tetragonal Zn$_2$Pd$_3$Nb (space group P4/mmm)
functional: DFT (r2SCAN)
formation energy: -0.51 eV per atom

tetragonal ZnTiZr$_4$(110) surface (space group P4/mmm), 8.7 Å film
functional: DFT (r2SCAN)
work function: 3.84 eV

rhombohedral ordered Hf$_{0.5}$Ti$_{0.5}$C (space group R3m), N incorporated on the C sublattice (site 8 of 8), 4.17% N
functional: DFT (PBEsol)
density of states within about 0.4 eV of the Fermi level: 0.158 states/eV per atom

IrGaAl4 (space group I41/amd), (010) surface, 6.3 Å film
functional: DFT (PBEsol)
density of states within about 0.2 eV of the Fermi level: 0.482 states/eV per atom